Computed values

formula; case; theory; remark; result
zinc-blende AlAs; missing Al atom, lowest-energy configuration for each charge state; r²SCAN; "the same atoms are lower as another defect; the spin is unsure; one charge would lose its carrier to a band; not checked against measurements"; "charge-state transition level (+/0) referenced to the VBM -0.10 eV; pressure derivative of the (+1/0) level position above the valence-band maximum -40 meV/GPa; pressure coefficient of the depth of the (+1/0) charge transition level below the conduction band edge 20 meV/GPa"
polar o-HfO₂ with 6.25% of the cations replaced by Ce; (001) film with εxx = εyy = -2% in the film plane, one Hf₃₀Ce₂O₆₄ SQS supercell, homogeneous reversal via space group Pbcm, O atoms traversing the cation planes; r2SCAN+rVV10; -; "average displacement of the anions with respect to the cations 0.703 Å; average dynamical charge per anion along the switching path -1.99 e"
alpha-GaN; Mg–Sc complex (Mg_Ga–Sc_Ga), charge -1, Cs symmetry, local vibrational mode: the 2nd highest of 3, in a phonon gap; r²SCAN; -; "fraction of the mode's kinetic energy localized on the defect's Mg atom 0.41; largest single-atom fractional contribution to the kinetic energy of the mode among 3 nearby gallium atoms 0.09; fraction of the mode's kinetic energy on a nearby Ga atom (2nd largest contribution among 3 such atoms) 0.08; fractional contribution of a nearby gallium atom to the kinetic energy of the mode (3rd highest of 3 such contributions) 0.04; fractional contribution to the mode's kinetic energy from the larger contributor of 2 nitrogen atoms 2.03 Å from the defect's magnesium 0.03; fraction of the mode's kinetic energy on an N atom 2.03 Å from the defect's Mg (smaller fraction of 2 such atoms) 0.03"
Mn at the Σ7 (21-30)[0001] symmetric tilt grain boundary in hcp Ru; substituting for Ru, 1.64 solute atoms per nm²; LDA + Landauer transport; "the same calculation in r2SCAN missed its lab check on pure metals' clean boundaries; what a magnetic solute adds depends strongly on the functional; may not be converged"; "increase in resistance-area product over the clean boundary 0.103 fΩ m²; specific resistance (resistance × area) 0.677 fΩ m²; 1 − T̄ (T̄ = mean electron transmission probability) 49.8 %; Landauer G/A 0.7361 ×10¹⁵ S/m²"